1. B2 MgDy: LDA (VWN) net spin moment 2.39 μB per atom
2. MgTiCl3 in Cmcm: GGA-PBEsol net spin moment 0.59 μB per atom
3. CoZnO2 in P1, in the MnZnO2 lattice: HSE net spin moment 0.00 μB per atom
4. SrNiPO5 in C2: PBE+U net spin moment 0.12 μB per atom
5. CoCu in Cmmm: DFT-LDA net spin moment 0.79 μB per atom
6. FeRuCo3Ni3 in P-4m2, +2% uniaxial deformation along [100], cell otherwise fixed: GGA-PBE net spin moment 1.32 μB per atom
7. strontium manganite (SrMnO3) in P63/mmc, ferromagnetic (0001) sheets with alternating magnetization: GGA-PBE net spin moment 0.00 μB per atom
8. Fe3Rh in Fm-3m, on the lattice of Fe3Al: GGA-PBE net spin moment 2.21 μB per atom [experimental value: unstrained Fe0.75Rh0.25 (alloy): saturation moment per atom 2.39 μB (0 K)]
9. Ag2CoSnO4 in C2/m, ferromagnetic (010) sheets with alternating magnetization: DFT-LDA net spin moment 0.00 μB per atom
10. Al5Co2MnPtAu in Pm, in the Al5Co2MnPtNi lattice: DFT-LDA net spin moment 0.13 μB per atom
11. CoNi2WO6 in R3: HSE03 net spin moment 0.30 μB per atom
12. CrCl3, sheet, on the lattice of CrBr3: r²SCAN net spin moment 0.75 μB per atom
13. Co3NiFe4 in Im-3m: DFT-LDA net spin moment 2.06 μB per atom
14. LiAgNi2O4 in P63/mmc: PBE+U net spin moment 0.25 μB per atom
15. body-centered cubic nickel: rSCAN net spin moment 0.66 μB per atom [experimental value: Ni (bcc, Im-3m): saturation moment per atom 0.52 μB (film, grown on GaAs(100), thickness up to 3.5 nm)]
16. Zr4CrC2N3 in I4/mmm: r²SCAN net spin moment 0.28 μB per atom
17. alpha-ferric oxide in R-3c, under biaxial strain of +3% in the (0001) plane: r²SCAN net spin moment 0.00 μB per atom [experimental value: unstrained Fe2O3 (α (hematite), R-3c): saturation moment per atom 0.002 μB (in a saturating field, along perpendicular to [111], weak ferromagnetic moment of canted antiferromagnet)]
18. Co2TaO4 in Imma: GGA-PBE net spin moment 0.71 μB per atom
19. V3Mn3Sn2 in Pm, under 7.5 GPa: DFT-LDA (remark: doubtful) net spin moment 0.45 μB per atom
20. NiMn in P4/mmm, on the lattice of IrMn: GGA-PBE net spin moment 2.10 μB per atom
21. MnCoPt6 in R-3m: GGA-PBE net spin moment 0.80 μB per atom
22. BaMn4O8 in R-3m: WC net spin moment 0.77 μB per atom
23. LiFeS2 in P-3m1: DFT-LDA net spin moment 0.25 μB per atom
24. Heusler MnCo2Ga in Fm-3m: GGA-PBEsol net spin moment 1.02 μB per atom [experimental value: saturation moment per atom 1.01 μB (cubic Heusler)]
25. alpha-molybdenum trichloride, under biaxial strain of -3.6% in the (001) plane: HSE06@PBE net spin moment 0.00 μB per atom
26. Co2Pd in P-3m1, -3% (0001) biaxial strain, out-of-plane dimension fixed: GGA-PBE net spin moment 1.21 μB per atom
27. corundum-type vanadium sesquioxide: GGA-PBE net spin moment 0.45 μB per atom
28. RbCoAs3O9 in P1: r²SCAN net spin moment 0.21 μB per atom
29. Nb3VN4 in Pm-3m: r²SCAN (remark: doubtful: the run may have ended in a false, metastable or unconverged electronic or spin state) net spin moment 0.00 μB per atom
30. NbZrTi2O8 in Imm2: GGA-PBE net spin moment 0.07 μB per atom
31. Li3V3ZnO8 in C2/m: PBE+U net spin moment 0.13 μB per atom
32. CaMnN2 in P63/mmc, +1.5% (11-20) biaxial strain, out-of-plane dimension fixed: GGA-PBE net spin moment 0.74 μB per atom